Computed values

AlNi4, (001) thin film, about 7 Å thick, with In for the outermost Al
functional: DFT-r2SCAN
remark: doubtful: the cells may be in different spin or electronic states, so their differences needn't come from the stated change
net spin moment: 0.40 μB per atom

L21 AlCo2Ta
functional: LAK
net spin moment: 0.50 μB per atom
expt.: saturation moment per atom = 0.375 μB (L2_1)

Sr2MnO3Cl (P4/nmm), (100) surface, 7.7 Å film
functional: r2SCAN+rVV10
net spin moment: 0.57 μB per atom

cubic GaRhTiV (F-43m, cubic)
functional: r2SCAN+D3(BJ)-ATM
net spin moment: 0.75 μB per atom